DFT results

According to PBEsol on rescaled r²SCAN geometries, interstitial I in PtAl2 (Fm-3m) (most stable site, I takes a site of Pt and pushes that atom out, I next to 8 Al and 1 Pt, host Pt displaced off the lattice sites, I taken from I2 gas) (remark: not checked against measurements; the lowest interstitial has a host atom off its site, which may take a high barrier to reach; in the undisturbed crystal it would dissolve less, bind to vacancies much more strongly and perhaps move faster) has a heat of solution without zero-point correction of 1.76 eV and a zero-point-corrected dissolution energy (zero-point term from r²SCAN) of 1.78 eV.
At the optB86b-vdW on r²SCAN geometries level, Be_Ir in iridium oxide (IrO2) (P4_2/mnm, tetragonal) (remark: not checked against measurements) shows a dissolution energy of Be with elemental bulk Be and Ir as reference states of -2.57 eV.
According to optB86b-vdW on r²SCAN geometries, Fe_C in tantalum carbide (TaC) (Fm-3m, cubic) (remark: not checked against measurements) has a heat of solution of iron (references: bulk Fe, diamond-phase carbon) of 3.69 eV.
According to RPBE on r²SCAN geometries, Cd_Ni in trinickel silicide (Ni3Si) (Pm-3m, cubic) (remark: not checked against measurements) has a dissolution energy of Cd with elemental bulk Cd and Ni as reference states of 2.04 eV.
According to r2SCAN, He bound to the Ru vacancy in Al3 Ru2 (I4/mmm, tetragonal) (He coordinated by 9 Al and 5 Ru, vacancy formation energy included, He referenced to He gas and removed Ru to elemental Ru) (remark: not checked against measurements) has a heat of solution without zero-point correction of 4.22 eV and a dissolution energy including zero-point vibrational energy of 4.30 eV.
At the PBEsol on r²SCAN geometries level, Mo_Zr in zirconium disilicide (ZrSi2) (Cmcm, orthorhombic) (chemical potentials bounded by the elemental phases or spontaneous vacancy formation, competing compounds not considered) (remark: not checked against measurements) shows a solution energy of Mo under Zr-rich conditions, relative to bulk Mo of 2.18 eV and a solution energy of Mo under Si-rich conditions, relative to bulk Mo of -0.10 eV.
At the r2SCAN level, an interstitial Ir atom in sp²-bonded a-BN (total charge +2, E_F halfway between the band edges, sample mean over cells with the metal at each cell's lowest-energy site) (remark: not checked against measurements; the glass is a bond-switching model; the glass settled further in some cells; an electronic state is unsure) shows a solution energy referenced to bulk Ir of 4.18 eV and a solution energy referenced to the isolated Ir atom of -2.92 eV.
According to HSE06 on r²SCAN geometries, interstitial Rh in amorphous GeSe2 (total charge +3, E_F halfway between the band edges, sample mean over cells with the metal at each cell's lowest-energy site) (remark: not checked against measurements; a learned potential made the glass; the guest binds to a flaw of the glass in some cells; the glass settled further in some cells) has a solution energy referenced to the isolated Rh atom of -2.61 eV.
At the PBEsol on r²SCAN geometries level, Mn on Si's site in TiSi2 (Cmcm) (the lowest of the inequivalent sites, rich limits set by the pure elements or spontaneous vacancies, ignoring other compounds) (remark: not checked against measurements) shows a solution energy of Mn under Ti-rich conditions, relative to bulk Mn of -0.13 eV and a solution energy of Mn under Si-rich conditions, relative to bulk Mn of 0.87 eV.
At the RPBE on r²SCAN geometries level, Nb_Ti in Ru1 Ti1 (Pm-3m, cubic) (chemical potentials bounded by the elemental phases or spontaneous vacancy formation, competing compounds not considered) (remark: not checked against measurements) shows a solution energy of Nb under Ru-rich conditions, relative to bulk Nb of -0.58 eV and a solution energy of Nb under Ti-rich conditions, relative to bulk Nb of 0.90 eV.
According to rev-vdW-DF2 on r²SCAN+rVV10 geometries, one triplet O2 molecule in Ga2O3 in the amorphous state (at the minimum-energy site of one simulation cell, centre 2.13 Å from the closest atom of the guest-free glass, closest contact O···O = 2.50 Å) (remark: not checked against measurements; a learned potential made the glass; bonds of the glass change; the search can miss sites where the gas takes an electron or reacts) has an E_sol (vs. free gas, < 0 if bound) of 0.78 eV.
According to PBEsol on r²SCAN geometries, Y_Ni in Al3 Ni2 (P-3m1, trigonal) (chemical potentials bounded by the elemental phases or spontaneous vacancy formation, competing compounds not considered) (remark: not checked against measurements) has a solution energy of Y under Ni-rich conditions, relative to bulk Y of 3.20 eV and a solution energy of Y under Al-rich conditions, relative to bulk Y of 1.64 eV.
According to RPBE on rescaled r²SCAN geometries, interstitial F in HfB2 (P6/mmm) (most stable site, F next to 3 Hf and 8 B, F taken from F2 gas) (remark: not checked against measurements) has a heat of solution without zero-point correction of 3.61 eV and a zero-point-corrected dissolution energy (zero-point term from r²SCAN) of 3.67 eV.
At the DD-PBE0 on r²SCAN geometries level, interstitial Ba in amorphous Si2N2O (total charge +2, E_F halfway between the band edges, sample mean over cells with the metal at each cell's lowest-energy site) (remark: not checked against measurements; a learned potential made the glass) shows a solution energy referenced to the isolated Ba atom of -3.64 eV.
According to r2SCAN, Y_Al in Al1 Ir1 (Pm-3m, cubic) (remark: not checked against measurements; the ideal crystal is unstable in this method) has a dissolution energy of Y with elemental bulk Y and Al as reference states of 1.78 eV.
According to PBEsol on r²SCAN geometries, an extra Co atom in amorphous SiOₓ with x = 1.75 (charge +2, Fermi level at mid-gap, mean over cells' lowest sites) (remark: not checked against measurements; the glass is a bond-switching model) has a solution energy referenced to bulk Co of 6.10 eV and a solution energy referenced to the isolated Co atom of 0.28 eV.